First-principles data

[HSE06-D3(BJ)//r2SCAN+rVV10 with a ωB97M-V cluster correction] α-cristobalite SiO2 cut along the (101) plane and hydroxylated to 4.9 Q³ Si–OH groups per nm², etch step (*NH)SiF(CH3)2 + HF(g) + NH3(g) → *NH2 + NH3(g) + SiF2(CH3)2(g) (HF breaking the last Si-N back bond, with NH3 as the proton's relay), 1.63 nm² cell (remark: r2SCAN+rVV10 missed its lab check on barriers; a higher saddle may lie on the way; a proton is already shared or passed in the adsorbed state): intrinsic activation barrier (referenced to the adsorbed reactants) = 0.61 eV, overall activation barrier including desorption (largest uphill energy difference from any state to a later one) = 0.99 eV